Calculated properties

When W3Ti2Si4 (C2/m, #12) is calculated with DFT-r2SCAN, the computed Eg is 0.00 eV.
When Pb3ZrSn2O9 (Cmm2, #35) is calculated with MACE-MPA-0 (machine-learned potential) (remark: without LO-TO splitting), the maximum zone-center phonon frequency (no LO-TO splitting) is 697 cm-1.
When Rb2KAsF6 (Fm-3m) is calculated with mBJ, the directionally averaged hole effective mass (harmonic mean) is 2.801 mₑ.
We ran DFT-r2SCAN on Hf2TiN2O (I4/mmm) and found that its density of states N(E) averaged over approximately EF ± 0.2 eV is 0.460 states/eV per atom.